{"compound": "Si8GeC7", "space_group": "Pm", "method": "PBE", "N(E) within ~0.4 eV of EF [states/eV per atom]": 0.109}
{"compound": "ThRu3B2", "space_group": "P6/mmm", "method": "r2SCAN+SOC", "N(E) within ~0.4 eV of EF [states/eV per atom]": 0.628}
{"compound": "Ti4Ru5Ni", "space_group": "P4/mmm", "system": "Fe substituting for Ru (next to 4 Ni, 6 Ru and 4 Ti), 20% Fe", "method": "PBE", "N(E) within ~0.4 eV of EF [states/eV per atom]": 0.638, "DOS spin polarization near EF [%]": -30.91, "net spin magnetization integrated over the cell [μB]": 2.668, "max. atomic spin moment ms [μB]": 2.218}
{"compound": "ordered In0.5Ga0.5Se", "space_group": "P2/m", "method": "LDA", "N(E) within ~0.4 eV of EF [states/eV per atom]": 0.383}